Computed values

formula & space group & theory & result \\
\hline
KScO$_2$ & R-3m & r2SCAN & pressure coefficient of the band gap dE_g/dP 4.8 meV/GPa; calculated band gap volume deformation potential -0.52 eV; calculated rate of change of the minimum vertical gap with the natural logarithm of volume -0.57 eV; bulk modulus −V(∂P/∂V) 109 GPa \\
ZnScVO$_4$ & C2/m & r2SCAN+U & pressure coefficient of the band gap dE_g/dP -10.8 meV/GPa; calculated band gap volume deformation potential 1.89 eV; calculated rate of change of the minimum vertical gap with the natural logarithm of volume 1.27 eV; log-log slope of magnetic moment versus volume 0.25; bulk modulus −V(∂P/∂V) 174 GPa \\
SrBiCuSe$_3$ & P2$_1$/m & r2SCAN+rVV10 & pressure coefficient of the band gap dE_g/dP 68.1 meV/GPa; calculated band gap volume deformation potential -3.28 eV; calculated rate of change of the minimum vertical gap with the natural logarithm of volume -3.40 eV; bulk modulus −V(∂P/∂V) 48.2 GPa \\
Sr$_2$YFe$_2$AlO$_7$ & Ima2 & r2SCAN+U & pressure coefficient of the band gap dE_g/dP -8.0 meV/GPa; calculated band gap volume deformation potential 0.82 eV; calculated rate of change of the minimum vertical gap with the natural logarithm of volume 0.02 eV; log-log slope of magnetic moment versus volume 0.10; bulk modulus −V(∂P/∂V) 103 GPa \\
AuBO$_3$ & P2$_1$/c & r2SCAN+rVV10 & pressure coefficient of the band gap dE_g/dP 9.2 meV/GPa; calculated band gap volume deformation potential -0.45 eV; calculated rate of change of the minimum vertical gap with the natural logarithm of volume -0.66 eV; bulk modulus −V(∂P/∂V) 48.6 GPa \\
BaInMoF$_6$ & P-3 & r2SCAN+U & pressure coefficient of the band gap dE_g/dP -179 meV/GPa; calculated band gap volume deformation potential 3.47 eV; calculated rate of change of the minimum vertical gap with the natural logarithm of volume 5.88 eV; log-log slope of magnetic moment versus volume 0.00; bulk modulus −V(∂P/∂V) 19.4 GPa \\
MnGaF$_5$ & Immm & r2SCAN+U & pressure coefficient of the band gap dE_g/dP -6.8 meV/GPa; calculated band gap volume deformation potential 0.66 eV; calculated rate of change of the minimum vertical gap with the natural logarithm of volume 0.66 eV; log-log slope of magnetic moment versus volume 0.04; bulk modulus −V(∂P/∂V) 97.7 GPa \\
Sn2P2Se6 & Pc & r2SCAN+rVV10 & pressure coefficient of the band gap dE_g/dP -154 meV/GPa; calculated band gap volume deformation potential 3.22 eV; calculated rate of change of the minimum vertical gap with the natural logarithm of volume 2.87 eV; bulk modulus −V(∂P/∂V) 20.9 GPa \\